{"compound": "YNbO4 (001) surface", "space_group": "P2/c", "system": "5.3 Å thin film", "method": "DFT (PBEsol)", "average distance from each atom to its closest neighbor [angstrom]": 1.920, "slab thickness between the outermost nuclei [angstrom]": 4.527, "smallest interatomic separation [angstrom]": 1.831}